DFT results

* thermal ALD of Ru on Ru(0001) from RuO4, then CH3CH2OH, doses: 10 Pa for 2 s then 100 Pa for 10 s, with 5 s purges: a mean-field microkinetic model on optB88-vdW//rev-vdW-DF2 (worse than guessing on published processes) (remark: this model missed its lab check; no growth of Ru, with solid RuO2 favoured; that may be false, as this functional puts deposition too far uphill; not yet steady) net GPC (Ru, 100 °C) 0.00 atoms/nm²